When zirconium(IV) sulfide [P-3m1] is calculated with PBE+D3(BJ), the shear modulus (Hill average) is 28.05 GPa, the Young's modulus (Hill average) is 68.14 GPa, the elastic constant C11 is 137.3 GPa, the elastic constant C12 is 26.81 GPa and the elastic constant C13 is 9.12 GPa.
We ran PET-OMat-S (machine-learned potential) on ordered Sc₀.₅In₀.₅N [R-3m] and found that its shear modulus (Hill average) is 94.54 GPa, its Young's modulus (Hill average) is 240.6 GPa, its elastic constant C11 is 342.4 GPa, its elastic constant C12 is 107.1 GPa, its elastic constant C13 is 92.28 GPa and its elastic constant C33 is 319.9 GPa.